compound, case, theory, remark, ⁵¹V quadrupolar coupling constant [MHz]
4H-carborundum, "Si-site Mg adjacent to Si-site vanadium, 4H polytype, charge -2, spin 1/2, on the quasi-cubic site of Si and the quasi-cubic site of Si, about C1 symmetry, nucleus: V with 4 C at 1.85 to 2.01 Å, part of the defect and with the most spin", DD-PBE0 on HSE06 geometries, not checked against measurements, -4.26